Computed values

With HSE06, we obtain for monoclinic Gd2O3 (C2/m) (on the lattice of In2O3) a maximum local spin moment of 6.881 μB.
With r2SCAN+rVV10, we obtain for triclinic CoSnCl5F (P1) a maximum local spin moment of 2.604 μB.